Calculated properties

| Crystal | Case | Method | Remark | Solute binding energy relative to a substitutional site in bulk WSi2, negative if bound [eV] |
|---|---|---|---|---|
| P-for-Si substitution at the (112)[1-10] symmetric tilt grain boundary in WSi2 with the C11b structure | X_Si substitutional at the GB, distance to GB plane 2.8 Å, one X atom per 0.82 nm² | DFT-r2SCAN | not checked against measurements | -0.15 |